First-principles data

- ZrTiCl8 (P2): DFT (LDA) B0 19 GPa
- 2H-zinc selenide: DFT (PBE) (remark: doubtful: it includes the strain energy of another functional's geometry) enthalpy of formation -0.69 eV per atom [observed: ZnSe (F-43m): formation enthalpy = -170.3 kJ/mol]
- HfTiO4 (C2/m), (100) surface, 5.1 Å film: DFT (PBEsol) ionization energy 5.98 eV
- In2Al8P5Sb2As3 (Cm, no. 8): DFT (r2SCAN) density 3.735 g/cm3, average nearest-neighbor distance 2.436 Å, lattice constant a 21.20 Å, lattice parameter b 4.059 Å, c lattice constant 11.48 Å, interaxial angle β in the conventional cell 105.8 degrees
- ZnSiS3(010) (Cc, no. 9), t_film = 5.6 Å: MACE-MPA-0 (machine-learned potential) surface energy σ 0.38 J/m2
- MoFeP(100) (Pnma, no. 62), t_film = 11.7 Å: DFT (PBE) (remark: doubtful) DOS within ~0.2 eV of EF 0.963 states/eV per atom
- AgCuO4 (Imma), (110) surface, 4.1 Å film: PBE+D3(BJ) DOS within ~0.2 eV of EF 1.022 states/eV per atom
- In2SeS (R3m), neutral In interstitial, 28-atom cell, from the pure elements: DFT (LDA) (remark: doubtful: it includes the strain energy of another functional's geometry) ΔEf 1.21 eV